{"compound": "TaO2Br", "space_group": "Im-3, No. 204", "method": "r2SCAN meta-GGA", "density [g/cm³]": 5.69, "energy above competing phases [meV/atom]": 44, "cohesive energy [eV/atom]": 6.21}